## hexagonal CoCu (P6̄m2)
LDA results
V/N: 10.5 Å³ per atom

## monoclinic ordered GaAs₀.₇₅Sb₀.₂₅ (Cm)
r²SCAN results
V/N: 24.2 Å³ per atom